Computed values

We ran SevenNet-0 (machine-learned potential) on Sr2HfSnO6 (I4/m) and found that its volume is 13.8 Å³/atom.

We ran GGA-PBE on ordered Sn0.5Ge0.5Se0.25Te0.75 (Cm) (+1.5% [001] uniaxial strain, lateral dimensions fixed) and found that its calculated smallest direct gap is 0.436 eV.

When Cd2ZnTe3 (Cm) (Cm atomic arrangement) is calculated with revPBE+D3(BJ) (remark: doubtful: it includes the strain energy of another functional's geometry), the energy relative to the Imm2 order is 4.933 meV/atom.

We ran GGA-PBEsol on TaVO5 (P2/m) and found that its energy of formation is -2.53 eV/atom.